DFT results

When cadmium thioindate (CdIn2S4) (Fd-3m) is calculated with r²SCAN with spin–orbit coupling, the SOC-induced valence-band spin splitting is 0.00 meV, the coefficient α of the SOC-induced valence-band spin splitting is 0.00 eV Å, the conduction band spin-splitting energy is 0.00 meV and the SOC-induced spin-splitting parameter α (conduction band) is 0.00 eV Å.
We ran r²SCAN with spin–orbit coupling on Li4(OH)3Br (P21/m) and found that its SOC-induced valence-band spin splitting is 0.00 meV, its coefficient α of the SOC-induced valence-band spin splitting is 0.00 eV Å, its conduction band spin-splitting energy is 0.00 meV and its SOC-induced spin-splitting parameter α (conduction band) is 0.00 eV Å.
When Ba2Cd(BO3)2 (C2/m) is calculated with r²SCAN with spin–orbit coupling, the SOC-induced valence-band spin splitting is 0.00 meV, the coefficient α of the SOC-induced valence-band spin splitting is 0.00 eV Å, the conduction band spin-splitting energy is 0.00 meV and the SOC-induced spin-splitting parameter α (conduction band) is 0.00 eV Å.
We ran r²SCAN with spin–orbit coupling on AuInS2 (I-42m) and found that its SOC-induced valence-band spin splitting is 150 meV and its conduction band spin-splitting energy is 0.00 meV.